{"formula": "CoNi2Ir", "sg": "I-4m2, tetragonal", "xc": "DFT-r2SCAN", "N(EF) with SOC [per eV per atom]": 0.79, "cohesive energy with SOC [eV/atom]": 5.05}